Crystal; Symmetry; Functional; Hole mass (in the ab plane) [m_e]; Hole mass (along c) [m_e]
LaK3Sb2O6; P-3m1; DFT-r2SCAN; 2.1; 2.4